Crystal	Space group	System	experimental value	Method	Remark	Result
MoReTe4	-	atomically thin sheet	-	DFT (PBEsol)	-	density of electronic states g(E) within roughly 0.2 eV on either side of the Fermi level 0.366 states/eV per atom
ZrVSiGe	Pmm2	-	-	DFT (PBE)	-	density of electronic states g(E) within roughly 0.2 eV on either side of the Fermi level 0.886 states/eV per atom
W	Im-3m	-	shear modulus 150 GPa (approximate), Young's modulus 407 GPa (bcc, 293 K), C11 523 GPa (bcc, single crystal, 298 K), C12 198 GPa (bcc)	DFT (PBEsol)	-	density of electronic states g(E) within roughly 0.2 eV on either side of the Fermi level 0.445 states/eV per atom; average band velocity magnitude at EF 8.220 10⁵ m/s; G_VRH 156.6 GPa; E_VRH 406.4 GPa; elastic modulus C11 567.0 GPa; elastic modulus C12 217.8 GPa
SiGa	I-4m2	-	-	LAK	-	density of electronic states g(E) within roughly 0.2 eV on either side of the Fermi level 0.403 states/eV per atom; average band velocity magnitude at EF 11.69 10⁵ m/s
Pt2Pd2GeSi3	Pm	-2.4% (001) biaxial strain	-	DFT (PBEsol)	-	density of electronic states g(E) within roughly 0.2 eV on either side of the Fermi level 0.303 states/eV per atom; strain energy Es 12.89 meV atom⁻¹; average in-plane stress (tensile positive) -5.749 GPa
Ba2RuNbO6	P4/mmm	uniaxial strain ε = +1% along [110]	-	DFT (PBEsol)	-	density of electronic states g(E) within roughly 0.2 eV on either side of the Fermi level 0.329 states/eV per atom; spin polarization near the Fermi level -14.22 %; highest spin moment of any atom 0.726 μ_B; strain energy Es 0.946 meV atom⁻¹; uniaxial normal stress (compression negative) 2.425 GPa
W6PtAl	Pm-3	+1.5% (001) biaxial strain	-	PW91	-	density of electronic states g(E) within roughly 0.2 eV on either side of the Fermi level 0.454 states/eV per atom
Fe2IrPd3Ni2	Pmmm	-	-	DFT (LDA)	doubtful	density of electronic states g(E) within roughly 0.2 eV on either side of the Fermi level 1.201 states/eV per atom
TiWRh2	P4/mmm	-	-	revPBE	-	density of electronic states g(E) within roughly 0.2 eV on either side of the Fermi level 0.881 states/eV per atom; average band velocity magnitude at EF 4.122 10⁵ m/s
L12 TiPd3	-	-	-	WC	doubtful	density of electronic states g(E) within roughly 0.2 eV on either side of the Fermi level 0.338 states/eV per atom
Rb4VS4	P-43m	-1% biaxial strain in the (110) plane	-	DFT (PBE)	-	density of electronic states g(E) within roughly 0.2 eV on either side of the Fermi level 0.581 states/eV per atom; spin polarization near the Fermi level 100 %; highest spin moment of any atom 0.956 μ_B; strain energy Es 0.581 meV atom⁻¹; average in-plane stress (tensile positive) -0.251 GPa
ZrTiSi2	Pmmm	-	-	DFT (LDA)	-	density of electronic states g(E) within roughly 0.2 eV on either side of the Fermi level 0.512 states/eV per atom
MnP-type MoAs	Pnma	-	-	DFT (PBE)	-	density of electronic states g(E) within roughly 0.2 eV on either side of the Fermi level 0.622 states/eV per atom
NbSiAs	P4/nmm	-	-	DFT (PBE)	-	density of electronic states g(E) within roughly 0.2 eV on either side of the Fermi level 0.211 states/eV per atom
HfZr	P-6m2	-	-	revPBE	-	density of electronic states g(E) within roughly 0.2 eV on either side of the Fermi level 0.904 states/eV per atom; average band velocity magnitude at EF 3.160 10⁵ m/s
thorium monosilicide	P63/mmc	uniaxial strain ε = -1.5% along [0001]	-	DFT (r2SCAN)	-	density of electronic states g(E) within roughly 0.2 eV on either side of the Fermi level 0.248 states/eV per atom; average band velocity magnitude at EF 3.249 10⁵ m/s; strain energy Es 4.650 meV atom⁻¹; uniaxial normal stress (compression negative) -2.808 GPa